Simulation summary

scalar-relativistic r²SCAN run on isolated neutral Sc–Pt diatomic system, lowest electronic state identified finished: highest occupied orbital energy (0.3 Å apart) = -4.54 eV, highest occupied orbital energy (0.35 Å apart) = -3.77 eV, highest occupied orbital energy (0.4 Å apart) = -4.74 eV, highest occupied orbital energy (0.45 Å apart) = -1.83 eV, highest occupied orbital energy (0.5 Å apart) = -2.44 eV, highest occupied orbital energy (0.6 Å apart) = -2.42 eV